Q: What does PBEsol give for W_2 cluster adsorbed on Mo(110) (lowest-energy isomer identified, without surface reaction) (remark: the same calculation in r2SCAN+rVV10 missed its lab check)?
A: The binding energy per atom against isolated adatoms (positive if bound) is 0.28 eV, the energy to detach one atom as an isolated adatom is 0.57 eV, the energy per atom relative to the bulk metal is 1.52 eV and the binding energy per atom against free atoms (positive if bound) is 7.62 eV.

Task: estimate the transition-state theory on r²SCAN+rVV10 result for RuO4 adsorbed on a full inhibitor layer of N,N-dimethylaniline (bound by PhNMe2 → C8H10N* + ½ H2; 1.9 per nm²), less one molecule per cell, on bare Ru(0001) (1.57 nm² cell, gas at 10 Pa) (remark: not checked against measurements; with estimated vibrations).
Answer: log10 of the equilibrium fractional coverage by the intact molecule, ignoring reactions (250 °C) 0.0

Q: What does r²SCAN+rVV10//rev-vdW-DF2 give for AlF2I* on Al/Co-terminated CoAl(110) (remark: the same calculation in rev-vdW-DF2 missed its lab check on binding energies; a pose with a barely broken bond is lower; some starts fell apart, so it may be short-lived; the slab's lower magnetic state isn't used)?
A: The harmonic free energy of adsorption at 10 Pa (200 °C) is -0.71 eV, the harmonic free energy of adsorption at 10 Pa (300 °C) is -0.43 eV and the harmonic free energy of adsorption at 10 Pa (400 °C) is -0.16 eV.

Task: estimate the RPBE at r²SCAN's lattice result for a boron–oxygen defect pair (B_C–O_C) in 4H-SiC in P63mc, hexagonal (4H polytype, charge +1, Cs symmetry, local vibrational mode: the only one, mainly a stretch of Si-B) (remark: may lie within the host's longitudinal optical band).
Answer: harmonic wavenumber 967 cm-1

Q: What does RPBE ΔSCF on r²SCAN+rVV10 geometries give for a surface Ru atom (bonded to 6 Al and 4 Ru, and to 2 C of the adsorbate; 0.2 Å above the adsorbate-free surface's top heavy atom; one of 2 alike) beside intact adsorbed (benzene)(1,3-cyclohexadiene)ruthenium on pristine RuAl(110) (coverage = 1.00/nm2) (remark: its lab check passed, but had no case like this; partly dissociated, with a bond stretched by over 18%; at best metastable, as a reacted form is lower)?
A: The core-level Ru 3d5/2 binding-energy shift (relative to the substrate's own line) is 0.46 eV.

Q: What does LAK on r²SCAN geometries give for an In atom (bonded to 4 O; to 5 O without the defect; 2.45 Å from the defect) at an O vacancy (charge 0; the missing O was bonded to 2 In and 1 Ga; nearest metals In at 2.4 Å, In at 2.5 Å, Ga at 3.1 Å, Ga at 3.4 Å and In at 3.5 Å) in low-density amorphous InGaZnO4 (5.24 g/cm³) (remark: such values missed their lab check, which had only other elements; a learned potential made the glass)?
A: The quadrupole coupling C_Q of ¹¹⁵In is 328 MHz.

Task: estimate the HSE06 (relaxed in HSE06) result for the O-site Cl dopant in a-Ga2O3 (on a threefold-coordinated O site with Ga neighbors at 1.90, 1.90 and 1.98 Å in the pristine host) (remark: a learned potential made the glass; not checked against measurements; one site in one model).
Answer: reaction energy of filling the O vacancy (negative if favourable) (from ½Cl2, charge 0 when empty and +1 when filled, Fermi level at the conduction band minimum) -0.83 eV and reaction energy of filling the O vacancy (negative if favourable) (from ½Cl2, charge +2 when empty and +1 when filled, Fermi level at the conduction band minimum) -2.11 eV

Task: estimate the scalar-relativistic MP2 result for an isolated V⁰–Lu⁰ atom pair (b = 0 trajectory on the lowest electronic state found, as a function of relative translational energy) (remark: not checked against measurements).
Answer: distance of closest approach (at 100 eV) 1.029 Å, distance of closest approach (at 300 eV) 0.826 Å, distance of closest approach (at 1000 eV) 0.615 Å and distance of closest approach (at 3000 eV) 0.4429 Å

Task: estimate the TASK result for an O vacancy near the interface of Al2O3 on 4H-SiC(0001) (5.4 Å into the amorphous Al2O3 from interface 1, the Si face, (0001), of 4H-SiC against Al2O3, at a site bonded to 3 Al) (remark: one site in one model; shallow levels aren't counted).
Answer: stable charge across the gap of 4H-SiC 0.00 e

Task: estimate the r²SCAN + T-matrix and Boltzmann transport result for Nb on Ga's site in zinc-blende GaAs in F-43m (neutral, 2 unpaired electrons) (remark: this method missed its lab check; leaves out scattering by the defect's spin or reorientation).
Answer: lattice thermal conductivity at 300 K (1e17 defects/cm³) 42.5 W/(m K), lattice thermal conductivity at 300 K (1e18 defects/cm³) 42.4 W/(m K), lattice thermal conductivity at 300 K (1e19 defects/cm³) 40.7 W/(m K), lattice thermal conductivity at 300 K (1e20 defects/cm³) 31.4 W/(m K) and lattice thermal conductivity at 300 K (1e21 defects/cm³) 15.4 W/(m K)

Q: What does vdW-DF2 give for AlMeCl2 adsorbed on bare NiAl(110) (coverage 1.08 × 10¹⁴ cm⁻², molecular state) (remark: the same calculation in r2SCAN+rVV10 missed its lab check; counts from the monomer, though the vapour can be largely dimers)?
A: The adsorption energy (negative if bound) is -0.86 eV.

Task: estimate the r²SCAN+rVV10 + harmonic transition-state theory on rescaled rev-vdW-DF2 geometries and vibrations result for O diffusing outward at the Ta(110) surface (oxygen at 1.6 atoms per nm², moving from its lowest energy minimum at depths of 2.15 to 4.3 Å to its lowest at depths up to 2.15 Å).
Answer: log10 of the rate constant in s⁻¹ (200 °C) -3.4, log10 of the rate constant in s⁻¹ (300 °C) -0.6 and log10 of the rate constant in s⁻¹ (400 °C) 1.4

Q: What does transition-state theory on rev-vdW-DF2 give for a single gold adatom on the silicon (100)-(2×1) surface with one hydrogen atom bonded to every dimer atom (remark: the same calculation in r2SCAN+rVV10 missed its lab check on barriers; it has partly or wholly broken a bond of the surface; the prefactor is assumed, and may be tenfold off)?
A: The rate per path of hopping in the second easiest direction (25 °C) is 4.4e-07 s⁻¹, the rate per path of hopping in the second easiest direction (100 °C) is 0.0039 s⁻¹, the rate per path of hopping in the second easiest direction (250 °C) is 130 s⁻¹ and the rate per path of hopping in the second easiest direction (400 °C) is 46000 s⁻¹.

Q: What does ωB97M-V/SMD//B3LYP-D4 give for the second transition state in the aqueous cleavage of the Si-C bond of Si(OH)F2-CH3 (a cluster model of a low-k organosilicate) by F⁻ (3 further explicit waters, etchant at 1 mol/L, associative path; at this point: Si-O forms, Si-C breaks and H transfer)?
A: The Si-C Wiberg bond order (bond to the leaving group) is 0.36, the intrinsic atomic orbital charge on the central Si is 1.94 e, the intrinsic atomic orbital charge on the leaving C is -0.91 e and the Si-O Wiberg bond order (forming bond) is 0.42.

Task: estimate the r²SCAN+rVV10 result for MoCl5/InP(110), clean surface (coverage 0.68 × 10¹⁴ cm⁻², molecular state) (remark: partly dissociated, with a bond stretched by over 18%).
Answer: net Bader charge on the adsorbate -1.08 e, vacuum level shift on adsorption 0.75 eV and magnitude of the adsorbate's Hirshfeld spin moment 2.00 μB

Task: estimate the HSE06 ΔSCF on r²SCAN geometries result for a Zn atom (neighbours O at 1.88, 1.99 and 2.03 Å; H at 1.63 Å; nearest metal Zn at 2.65 Å; 1.63 Å from the defect) at an O vacancy holding one H (charge +1; as H on metal; the missing O was bonded to 4 Zn; nearest metals Zn at 1.7 Å, Zn at 2.1 Å, Zn at 2.7 Å, Zn at 2.7 Å and Ga at 3.2 Å) in a-Ga-Zn-O (cation ratio Ga:Zn = 1:5) (remark: not checked against measurements; a learned potential made the glass; without the cell's charged background, about 0.2 eV higher per unit of positive charge).
Answer: core-level Zn 2p binding-energy shift (relative to its element's mean in the defect-free film) 0.09 eV

Q: What does r²SCAN ΔSCF give for a vacancy–hydrogen defect pair (Vac_O–H_i) in HfZrO4 in Pc, monoclinic (polar orthorhombic phase, Hf and Zr in alternate (001) planes, charge -3, on the O site with 2 Zr at 2.04 to 2.16 Å and 1 Hf at 2.13 Å, atom: Hf with 1 H at 2.04 Å and 6 O at 2.04 to 2.22 Å, 2.0 Å from the defect) (remark: such values missed their lab check, which had only other elements; the frozen core may make Hf's shifts 10 to 20% too large; less sure, as charge may have moved towards the hole)?
A: The core-level Hf 4f binding-energy shift (relative to the perfect crystal) is -0.75 eV and the final-state (screening) part of the Hf 4f shift (relative to the perfect crystal) is -0.47 eV.

Q: What does r²SCAN with HSE06 band edges give for substitutional yttrium on the silicon site in zinc-blende GeSi (remark: not converged with the cell's size; a charge may not be stable; less sure for a partly filled d or f shell; this method missed its lab check)?
A: The transition level above valence band (+1/0) is 0.30 eV, the transition level below conduction band (+1/0) is 0.79 eV, the transition level above valence band (0/-1) is 0.44 eV and the transition level below conduction band (0/-1) is 0.65 eV.

Q: What does r²SCAN+rVV10 give for rutile TiO2 with 3 Ti replaced by Sn in a supercell of 8 formula units (Imm2, one SQS realization at zero stress, a ≤ b in the ideal rutile setting) (remark: this method missed its lab check; functionals give different space groups; the cell is polar, so this may be a frozen ferroelectric's response; undoped rutile TiO2 comes out much too soft)?
A: The soft-mode frequency along a is 101 cm-1, the soft-mode frequency along b is 101 cm-1, the soft-mode frequency along c is 293 cm-1, the soft-mode share of the ionic permittivity along a is 0.11, the soft-mode share of the ionic permittivity along b is 0.11 and the soft-mode share of the ionic permittivity along c is 0.54.

Q: What does HSE06 ΔSCF on r²SCAN geometries give for an In atom (neighbours O at 2.09, 2.13, 2.19, 2.20 and 2.28 Å; H at 2.00 Å; nearest metal Zn at 2.82 Å; 2.0 Å from the defect) at interstitial H (charge -1; as H on metal; nearest metals In at 2.0 Å, In at 2.1 Å, Zn at 2.4 Å, Zn at 2.6 Å and Zn at 2.7 Å) in a-In-Zn-O (cation ratio In:Zn = 1:3) (remark: not checked against measurements; a learned potential made the glass; usually not the lowest form at this charge; without the cell's charged background, about 0.2 eV higher per unit of positive charge)?
A: The core-level In 3d binding-energy shift (relative to its element's mean in the defect-free film) is -0.41 eV.

Q: What does rev-vdW-DF2//r²SCAN+rVV10 give for the reaction InCl* + F* + HCl(g) → InCl2* + HF(g) at a top In atom (originally bonded to 3 O and 3 F) on fluorinated (111)-oriented slab of bixbyite In2O3 with 3.4 × 10¹⁴ fluorine atoms per cm² (surface area of 1.78 nm² per cell) (remark: not checked against measurements; a state may be metastable)?
A: The reaction energy of the ligand's uptake is -0.31 eV.

Q: What does transition-state theory on HSE06-D3(BJ)//r²SCAN+rVV10 give for the reaction O-H* + Ru(tmm)(CO)3 → O-Ru(CO)3(tmm·H)* (Ru(tmm)(CO)3 = tricarbonyl(trimethylenemethane)ruthenium) at a full inhibitor layer of aniline (bound by aniline + OH* → C6H6N* + H2O; 4.2 per nm²) on OH-covered Cu2O(100) (5.6 bridging OH per nm²), a model for native Cu oxide (1.43 nm² supercell, gas pressure 10 Pa) (remark: not checked against measurements; from a constrained structure, not a true saddle; the final products' energy is unknown; with estimated vibrations)?
A: The log10 of the net rate per site in s⁻¹, ignoring competing reactions (150 °C) is -48.7, the log10 of the net rate per site in s⁻¹, ignoring competing reactions (250 °C) is -39.5 and the log10 of the net rate per site in s⁻¹, ignoring competing reactions (350 °C) is -33.3.

Task: estimate the scalar-relativistic MP2 result for an isolated pair of neutral Sc and La atoms (lowest electronic state found, relative to the separate atoms) (remark: not checked against measurements).
Answer: interaction energy (0.9 Å apart) 259.5 eV, interaction energy (1 Å apart) 172.2 eV, interaction energy (1.1 Å apart) 112.7 eV, interaction energy (1.2 Å apart) 75.74 eV, interaction energy (1.4 Å apart) 34.71 eV and interaction energy (1.6 Å apart) 14.98 eV

Q: What does r²SCAN+rVV10 give for the reaction O-H* + AlEt3 → O-AlEt2* + C2H6 (first ligand exchange) on amorphous Ta2O5 with a surface OH concentration of 4.7 per nm² (A = 1.27 nm² per surface cell) (remark: not checked against measurements; includes a rearrangement after desorption; one patch of a glass that a learned potential made)?
A: The desorption energy of the gaseous product is -0.61 eV.